DFT results

When the gas-phase ligand exchange TaCp(CO)4 + AlCl3 → TaCl(CO)4 + AlCpCl2 is calculated with ωB97X-D3(BJ), the d(Ta-C) for the reacting bond of reactant 1 is 2.39 angstrom, the Ta-C Mayer BO (reacting bond, reactant 1) is 1.89, the Ta partial charge in the first reactant (Hirshfeld scheme) is 0.17 e, the reacting Al-Cl bond distance in reactant 2 is 2.07 angstrom, the Mayer bond order of the reacting Al-Cl bond in the second reactant is 1.27 and the Hirshfeld charge at the Al center of the second reactant is 0.54 e.